According to r²SCAN on HSE06 geometries, substitutional Si on the Zr site adjacent to substitutional Nb on the Zr site in monoclinic ZrO₂ in P2₁/c, No. 14 (charge -1, spin 1, about C1 symmetry, nucleus: Zr with 7 O at 2.07 to 2.26 Å, 3.45 Å from the atom with the most spin) (remark: hardly checked against measurements for such a metal; the isotropic part lacks core polarization; in a test radical the isotropic part was over 25% off the all-electron value) has a ⁹¹Zr anisotropic hyperfine coupling constant b (A∥ = a + 2b) of -0.22 MHz.
At the DD-PBE0 on HSE06 geometries level, substitutional Ta on the Hf site in ordered Hf₀.₅Zr₀.₅O₂ in Pc, No. 7 (polar orthorhombic phase, Hf and Zr in alternate (001) planes, charge -2, spin 1/2, about C1 symmetry, nucleus: Zr with 7 O at 2.04 to 2.25 Å, 3.4 Å from the atom with the most spin) (remark: hardly checked against measurements for such a metal; this charge is never the stable one; the isotropic part lacks core polarization) shows a ⁹¹Zr anisotropic hyperfine coupling constant b (A∥ = a + 2b) of 0.85 MHz.